DFT results

| Compound | Space group | Case | Theory | Remark | Result |
|---|---|---|---|---|---|
| Zr4GeSi | P4/mcc | neutral Kr interstitial, 24-atom cell | r2SCAN+SOC | - | electronic DOS in a window of about ±0.4 eV centered on the Fermi energy 0.490 states/eV per atom |
| (001)-oriented TaPt$_3$Ni surface | C2/c | 8.9 Å thick film | EAM (force field) | - | surface energy σ 2.0 J/m2 |
| CaMgLaAg | P4mm | Li at the Mg position (Li$_{Mg}$), 1 out of 8 | HSE | - | electronic DOS in a window of about ±0.4 eV centered on the Fermi energy 0.691 states/eV per atom |
| PdAgSn2 | P-3m1 | (11-20) surface, 10.4 Å film | HSE | - | E$_{vac}$ − E$_F$ 4.4 eV |
| Pd$_2$Se$_3$ | R-3c | Te at the Se position (Te$_{Se}$), 1 out of 24 | GGA-PBEsol | - | electronic DOS in a window of about ±0.4 eV centered on the Fermi energy 0.522 states/eV per atom |
| RbNaMg$_2$P$_2$ | P4mm | neutral vacancy on the Na sublattice (V$_{Na}$), 24 atoms/cell | r2SCAN+D3(BJ)-ATM | doubtful: the moment doesn't fit the electron count, so bands are partly filled on this k-mesh | computed largest spacing between adjacent energy levels near the Fermi level 1.815 eV; computed energy of the lowest unoccupied state relative to the highest occupied state 0.000 eV |
| YLuO$_3$ | Cm | Zr at the Lu position (Zr$_{Lu}$) (site 2 of 3), 1 out of 6 | HSE | - | substitution energy 2.0 eV |
| Pd5Cu2Sb | I4/mmm | (100) surface, 8.1 Å film | HSE | - | electronic DOS in a window of about ±0.2 eV centered on the Fermi energy 0.313 states/eV per atom |